Calculated properties

Compound  Symmetry  System  Theory  Remark  Net spin moment of the cell [μB]  Largest spin moment on one atom [μB]
Mg2SnGeO6  R3  tin-site boron (BSn), 1 in 4  LAK  -  1  0.244
manganese(II) sulfide (MnS)  R-3m  neutral interstitial oxygen atom (O_i), 28-atom cell  DFT-PBE  doubtful: the moment doesn't fit the electron count, so bands are partly filled on this k-mesh  1.575  4.368